{"formula": "Yb/4H-SiC (0001̄)", "xc": "r²SCAN", "energy per unit interface area [J/m^2]": 0.82}